When the (120) surface of LaNi2Ir3 [Amm2] (no spin) is calculated with r²SCAN, the specific surface energy is 2.01 J/m2.

We ran HSE on K2Nb2MoO6 [Amm2] and found that its calculated band gap is 1.82 eV.

We ran r²SCAN on orthorhombic Y2Cd5O8 [Immm] and found that its net magnetization is 0.00 μ_B/atom.

We ran r²SCAN on hexagonal SrCu [P63/mmc] and found that its net magnetization is 0.00 μ_B/atom.

We ran r²SCAN+rVV10 on monoclinic Ta4Fe3CoSi4 [Pm] and found that its formation energy is -0.57 eV/atom.

We ran r²SCAN+rVV10 on NaNbS6 [Cc] and found that its B0 is 24 GPa.

When cubic Ca3ZnC [Pm-3m] is calculated with r²SCAN, the net magnetization is 0.28 μ_B/atom.

We ran r²SCAN on cubic Mn6Zn2BN [Fm-3m] and found that its volumetric mass density is 6.29 g/cm3, its energy above the convex hull of competing phases is 85 meV per atom, its atomisation energy per atom is 3.58 eV/atom and its N(EF) is 0.40 per eV per atom.

We ran r²SCAN+rVV10 on hexagonal Y2ZnSe4 [P63mc] and found that its formation energy is -1.76 eV/atom.

When cubic GeSb4S8 [F-43m] is calculated with r²SCAN, the mean atomic volume is 26.6 Å³/atom.

When orthorhombic RaBaWO5 [Pnma] is calculated with HSE, the calculated band gap is 4.21 eV.

We ran r²SCAN+rVV10 on hexagonal Nb16Sn5C12 [P63/mmc] and found that its volumetric mass density is 8.15 g/cm3, its energy above the convex hull of competing phases is 27 meV per atom, its atomisation energy per atom is 7.19 eV/atom and its N(EF) is 0.41 per eV per atom.

We ran r²SCAN on a (0001)-oriented hexagonal Ti2AsTe surface [P-6m2] and found that its work function is 4.57 eV.

We ran HSE on Y2(CN2)NCl [Cmmm] and found that its calculated min. direct gap is 3.74 eV and its calculated Eg^SOC is 2.99 eV.

We ran r²SCAN on tetragonal ZrGa2 [I41/amd] and found that its B0 is 108 GPa.

We ran r²SCAN+rVV10 on orthorhombic CdZnPBr [Pna21] and found that its B0 is 40 GPa.

When trigonal CaAl2S4 [P-3m1] is calculated with r²SCAN+rVV10, the volumetric mass density is 2.38 g/cm3, the energy above the convex hull of competing phases is 116 meV per atom and the atomisation energy per atom is 4.67 eV/atom.

When monoclinic LiLa2MoO6 [P21/c] is calculated with r²SCAN+U, the modulus of rigidity is 52 GPa and the modulus of elasticity is 133 GPa.

We ran r²SCAN on a (001)-oriented tetragonal Li2CuPSe4 surface [I-4] and found that its specific surface energy is 0.32 J/m2.

When triclinic Ag2HgGeSe2S2 [P1] is calculated with r²SCAN, the volumetric mass density is 6.00 g/cm3, the energy above the convex hull of competing phases is 6 meV per atom and the atomisation energy per atom is 2.90 eV/atom.

When In2SbS2 [P-3m1] is calculated with r²SCAN+rVV10, the formation energy is -0.53 eV/atom.

We ran r²SCAN on BiInO3 [I4/m] and found that its volumetric mass density is 7.14 g/cm3, its energy above the convex hull of competing phases is 161 meV per atom and its atomisation energy per atom is 4.02 eV/atom.

We ran the study of doping limits (r²SCAN, against HSE06's band edges) on tetragonal Zn2Ge5N8 [P-42m] and found that its p-type doping limit above the VBM is 1.90 eV and its n-type dopability limit below the conduction-band minimum (CBM) is -0.38 eV.

We ran r²SCAN on orthorhombic Na2IrN [Cmcm] and found that its volumetric mass density is 6.12 g/cm3, its energy above the convex hull of competing phases is 68 meV per atom and its atomisation energy per atom is 3.67 eV/atom.

We ran r²SCAN on Co4AlSi3 [Im-3m] and found that its mean surface energy of the equilibrium morphology is 1.60 J/m2, its ECS flatness is 1, its crystal elongation from the Wulff construction is 1 and its formation energy of a 5-nanometer particle is -0.311 eV/atom.

We ran r²SCAN on cubic Ni13Ir8Si2B6 [Fm-3m] and found that its net magnetization is 0.16 μ_B/atom.

We ran r²SCAN+rVV10 on tetragonal KBeSb [P4/nmm] and found that its modulus of rigidity is 17 GPa and its modulus of elasticity is 44 GPa.

We ran r²SCAN on the (102) surface of ScZr3C3O [Amm2] and found that its specific surface energy is 1.53 J/m2.

When Sn5(PO4)6 [R3] is calculated with r²SCAN, the B0 is 64 GPa.

When tetragonal ordered CoGa0.75Al0.25 [I4/mmm] is calculated with r²SCAN, the B0 is 185 GPa.

When rhombohedral Ni3Al5S [R-3m] is calculated with r²SCAN, the volumetric mass density is 4.19 g/cm3, the energy above the convex hull of competing phases is 121 meV per atom, the atomisation energy per atom is 4.51 eV/atom and the N(EF) is 0.35 per eV per atom.

When rhombohedral NaY7Ag2Si6As4 [R3m] is calculated with a learned potential, on a structure that the potential relaxed and DFT didn't, the V_MLIP (MLIP-relaxed geometry, not DFT-relaxed) is 21.66 Å³/atom, the E_f (MLIP energy and geometry, not DFT-relaxed) is -0.930 eV/atom and the ML-potential decomposition energy (negative if stable, structure relaxed by the potential and not by DFT) is 77 meV per atom.